1. aqueous oxidation of the Ge-Ge bond of GeH3-GeH3 (a cluster model of germanium) by peracetic acid with HF, one-step oxidation mechanism, with 3 additional explicit waters, etchant as a preformed complex at 1 M: ωB97M-V/C-PCM//B3LYP-D4 (remark: this method missed its lab check; probably too high, as this functional overestimates saddles with a long O-O bond) ΔG‡ (separated-reactant reference), 2 Ge-O bonds form while Ge-Ge and O-O break and H transfers, 25 °C 171.4 kJ/mol